Simulation summary

Calculations on a B-on-N antisite defect neighboring a N-on-B antisite defect ($\mathrm{B_{N}}$–$\mathrm{N_{B}}$) in h-BN (space group P6$_3$/mmc) (at the measured lattice, charge -1, spin 1/2, about C1 symmetry, nucleus: N with 3 B at 1.43 to 1.47 Å, 2.6 Å from the atom with the most spin) with HSE (remark: this charge is never the stable one) yield an isotropic ¹⁴N hyperfine coupling a of -3.83 MHz, an axial ¹⁴N hyperfine coupling b (A∥ = a + 2b) of -0.46 MHz, a quadrupole coupling eQVzz/h of ¹⁴N of -0.80 MHz, a field-gradient asymmetry η of 0.58, a net spin on the atom (in its Voronoi cell) of 0.000 electrons and a net s spin on the atom (in its PAW sphere) of -0.002 electrons.
With r2SCAN+rVV10, we obtain for a 2-atom Bi cluster on Ru(0001), with a full layer of H in fcc hollows (lowest flat-lying form) a shortest Bi-Bi distance within the cluster of 3.16 Å, a shortest distance to a surface Ru atom of 2.70 Å, a net Bader charge on the cluster of 0.67 e, a net Hirshfeld spin moment on the cluster of 0.0 μB and an adhesion energy against the free cluster frozen in this shape (positive if bound) of 4.21 eV.
With r²SCAN, we obtain for an O atom (bonded to 1 In and 2 Ga; 3.18 Å from the defect) at interstitial H (charge +1; as a hydroxyl; nearest metals Ga at 2.3 Å, In at 2.6 Å, Ga at 2.7 Å, In at 2.9 Å and In at 2.9 Å) in amorphous In-Ga oxide (In:Ga = 1:5) (remark: not checked against measurements; a learned potential made the glass; without the cell's charged background, about 0.2 eV higher per unit of positive charge; with the core hole its sign may differ) an initial-state O 1s binding-energy shift (relative to its element's mean in the defect-free film) of 0.77 eV and an initial-state O 1s binding-energy shift (relative to the same atom without the defect) of 0.48 eV.
With HSE, we obtain for a Ga vacancy with added 3 H near the interface of Al$_2$SiO$_5$ on GaN(0001) (3.5 Å deep in GaN, interface 1, Ga-face (0001) GaN/Al$_2$SiO$_5$) (remark: one site in one model; the defect moves or rebonds away from this site; includes a wider rearrangement of the stack; not checked against measurements) a passivation reaction energy (negative if exothermic) exchanging atoms with H2 molecules (Fermi level at mid-gap of GaN) of -6.13 eV.
Calculations on the reaction Si-C + CH3OH → Si-OCH3 + H-C of one molecule with one Si-C bond in hydrogenated amorphous SiC with 42 atomic percent hydrogen (simulated as Si40C44H60) (at one 1.89 Å bond picked for a low product, with the attacked Si bonded to 4 C, and the leaving C to 1 H and 3 Si at angles of 84°, 113° and 116° to the bond) with PBE0-D3(BJ) on r2SCAN+rVV10 geometries (remark: the same calculation in r2SCAN+rVV10 missed its lab check on reaction energies; the glass is a bond-switching model) yield a reaction energy (from the free gas and the empty glass, negative if favourable) of -1.65 eV.
Calculations on an In atom (bonded to 6 O; 3.15 Å from the defect) at an O vacancy holding two H (charge +2; as one H on metal and a hydroxyl; the missing O was bonded to 3 In; nearest metals In at 1.9 Å, In at 2.2 Å, In at 2.7 Å, In at 3.1 Å and In at 3.3 Å) in In-Zn-O in the amorphous phase (In:Zn at. ratio 5:1) with HSE06 on r2SCAN geometries (remark: such values missed their lab check, which had only other elements; a learned potential made the glass) yield a quadrupole coupling C_Q of ¹¹⁵In of 96 MHz.
Calculations on the etch step (*Ge)(*Si)GeCl2 + H(g) → (*Si)GeHCl2 + *Ge• (H• breaking the Ge-Ge back bond; once the site has reacted with 1 Cl2) on Cl/Si$_{0.5}$Ge$_{0.5}$(100)-(2×1) at a coverage of one Cl on each dimer atom (at a site with one Ge that starts bonded to Cl at 2.18, Cl at 2.27, Si at 2.44 and Ge at 2.52 Å, whose 2.52 Å bond breaks, 1.22 nm² cell) with r2SCAN+rVV10 (remark: includes the strain of a crowded layer; one random arrangement of the alloy; other bonds change too) yield a length of the new Ge-H bond in the product of 1.52 Å.
With r2SCAN+rVV10, we obtain for OH-bearing a-Ta$_2$O$_5$ + 0.8 HCl(ads)/nm² in a rearranged geometry (simulation cell with a 1.27 nm² cross-section parallel to the surface) (remark: from a provisional projection; one patch of a glass that a learned potential made; the starting surface has a lower form) a mean Cl-Ta ICOHP (added Cl bonded to 1 Ta) of -3.68 eV and a mean Cl-Ta bond order ICOBI (added Cl bonded to 1 Ta) of 0.60.
With rev-vdW-DF2, we obtain for an ordered monolayer of the sulfonic acid C12H26O3S (R-SO3H → RSO3* + ½ H2, R = dodecyl) on clean Au(111) (surface density 3.43 molecules per nm², 1 in each cell) (remark: this kind of calculation missed its lab check; without the herringbone reconstruction) a monolayer thickness (from the uncoated surface's top atom to the molecules', not counting H) of 12.8 Å.
With HSE06 on r2SCAN geometries, we obtain for an O atom (bonded to 1 In and 2 Ga; 3.28 Å from the defect) at an O vacancy (charge 0; the missing O was bonded to 1 In and 2 Ga; nearest metals Ga at 1.6 Å, In at 1.7 Å, Ga at 2.8 Å, Ga at 3.2 Å and Ga at 3.6 Å) in amorphous phase of In-Ga-Zn-O with 2:3:1 cation stoichiometry (remark: such values missed their lab check; a learned potential made the glass; includes a lasting rearrangement of the glass) a quadrupole coupling C_Q of ¹⁷O of 5.77 MHz.
Calculations on a surface W atom (bonded to O and 10 W, and to Cl of the adsorbate; 1.2 Å below the adsorbate-free surface's top heavy atom; one of 3 alike) beside reacted HfCl4 (split into Cl3Hf (on O and W) and Cl (on W)) on p(2×1)-O/W(110) (0.5 ML, threefold hollow) (θ = 0.88 nm⁻²) with r2SCAN on r2SCAN+rVV10 geometries (remark: other products may be lower) yield a Bader charge of W (ground state) of 0.49 e, a Bader charge of W (with the core hole, counting its charge) of -0.06 e and a range of the initial-state W 4f7/2 shifts over the like atoms (highest less lowest) of 0.13 eV.
Calculations on polar orthorhombic (Pca21) HfO2 with In on 6.25% of the cation sites and compensating vacancies on 1.56% of the O sites (clamped to the polar phase's (111) plane at 0% biaxial strain, in its own lowest orientation, one quasi-random Hf30In2O63 cell) with r2SCAN+rVV10 yield a mean Bader charge of In of 2.00 e, a mean Bader charge of Hf of 2.73 e and a mean Bader charge of O of -1.36 e.